compound  system  method  remark  direct multiphonon capture cross-section at 300 K (hole capture at charge -1) [cm²]
baddeleyite-type hafnium dioxide  Sn-for-Hf substitution neighboring interstitial H (Sn(Hf)–H(i)), net spin 1 μB at charge 0 and 0 μB at charge -1, in a metastable form at charge 0  DD-r²SCAN + one-dimensional multiphonon theory with HSE06 coupling  one charge is never the lowest (negative U); it has rearranged away from the named sites; one vibration describes it poorly; the host also self-traps holes; other routes probably dominate; depends on where the coupling is taken; such values missed their lab check badly, and real capture can be far faster  3.3e-18